{"formula": "ScZrN2 (scandium zirconium nitride)", "sg": "P4/mmm, #123", "case": "Mo incorporated on the Sc sublattice (Mo(Sc)), 1 in 8", "xc": "DFT-PBEsol", "substitution energy [eV]": 3.5}
{"formula": "intermetallic CrAl5", "sg": "C2/c, #15", "case": "Mn incorporated on the Cr sublattice (Mn(Cr)), 1 in 6", "xc": "DFT (LDA)", "remark": "doubtful: it includes the strain energy of another functional's geometry", "substitution energy [eV]": 0.0}
{"formula": "chalcopyrite AlCuSe2", "case": "B incorporated on the Al sublattice (B(Al)), 1 in 8", "xc": "r2SCAN+D3(BJ)+SOC", "substitution energy [eV]": 2.5}
{"formula": "Pd4NiAlP", "sg": "P4/mmm", "case": "Zn substituting for Pd, 1 in 16", "xc": "BEEF-vdW", "remark": "doubtful: it includes the strain energy of another functional's geometry", "substitution energy [eV]": 0.9}
{"formula": "CuAlTe2 (copper aluminum telluride)", "sg": "I-42d, #122", "case": "Ta incorporated on the Al sublattice (Ta(Al)), 1 in 8", "xc": "PET-OMat-S (machine-learned potential)", "substitution energy [eV]": 2.7}
{"formula": "ZrTi2SnS8 (zirconium titanium tin sulfide)", "sg": "P2/m, #10", "case": "Nb incorporated on the Sn sublattice (Nb(Sn)), 1 in 4", "xc": "vdW-DF-cx", "remark": "doubtful: it includes the strain energy of another functional's geometry", "substitution energy [eV]": -2.6}
{"formula": "intermetallic TiIrPt2", "sg": "P4/mmm, #123", "case": "Ag incorporated on the Pt sublattice (Ag(Pt)), 1 in 16", "xc": "PET-OMat-S (machine-learned potential)", "substitution energy [eV]": 1.6}
{"formula": "As2Ga5InP4", "sg": "C222, #21", "case": "Si incorporated on the Ga sublattice (Si(Ga)) (site 1 of 3), 1 in 10", "xc": "vdW-DF2", "remark": "doubtful: it includes the strain energy of another functional's geometry", "substitution energy [eV]": 1.3}
{"formula": "intermetallic LaCu2Al3", "sg": "P6/mmm, #191", "case": "Co incorporated on the Cu sublattice (Co(Cu)), 1 in 18", "xc": "DFT (LDA)", "remark": "doubtful: it includes the strain energy of another functional's geometry", "substitution energy [eV]": -0.1}
{"formula": "SrPd2Bi2", "sg": "P-1", "case": "Mg substituting for Bi (5-fold site), 1 in 12", "xc": "DFT-r2SCAN", "substitution energy [eV]": 0.5}
{"formula": "Ca3MgN (calcium magnesium nitride)", "sg": "Pm-3m, #221", "case": "Pb incorporated on the Mg sublattice (Pb(Mg)), 1 in 8", "xc": "MACE-MPA-0 (machine-learned potential)", "substitution energy [eV]": -1.9}
{"formula": "AgGa3As2Se2", "sg": "P-4m2", "case": "Hg substituting for Ag, 1 in 4", "xc": "DFT-r2SCAN", "substitution energy [eV]": 0.9}
{"formula": "Tl2ZrS3", "sg": "P21/m", "case": "Sb substituting for Zr, 1 in 4", "xc": "DFT-HSE06", "remark": "doubtful: it includes the strain energy of another functional's geometry", "substitution energy [eV]": 5.2}
{"formula": "intermetallic Mg3ZnAl3", "sg": "P6_3/m, #176", "case": "Hg incorporated on the Al sublattice (Hg(Al)), 1 in 12", "xc": "r2SCAN+SOC", "remark": "doubtful: it includes the strain energy of another functional's geometry", "substitution energy [eV]": -0.2}
{"formula": "LaCuO3 (lanthanum copper oxide)", "sg": "Ama2, #40", "case": "Hf incorporated on the La sublattice (Hf(La)), 1 in 6", "xc": "MACE-MPA-0 (machine-learned potential)", "substitution energy [eV]": -1.0}
{"formula": "AlAsGa2Sb2", "sg": "Pm, #6", "case": "Zn incorporated on the Ga sublattice (Zn(Ga)) (site 1 of 4), 1 in 8", "xc": "DFT-PBEsol", "substitution energy [eV]": 0.5}